Calculated properties

Q: What does LAK give for Li2YBiS4 (C2/m)?
A: The heat of formation is -1.49 eV per atom.

Task: estimate the DFT-PBE result for orthorhombic Sr5Ni14B10 (Fmmm, No. 69).
Answer: heat of formation -0.18 eV per atom